Compound  Theory  Remark  Single-path hopping rate in the second most favourable direction at 25 °C [s⁻¹]  Single-path hopping rate in the second most favourable direction at 100 °C [s⁻¹]  Single-path hopping rate in the second most favourable direction at 250 °C [s⁻¹]  Single-path hopping rate in the second most favourable direction at 400 °C [s⁻¹]
a single Ta adatom on W(211)  transition-state theory on PBEsol  the same calculation in r2SCAN+rVV10 missed its lab check on barriers  1.1e-43  1.5e-32  7.2e-20  7.7e-13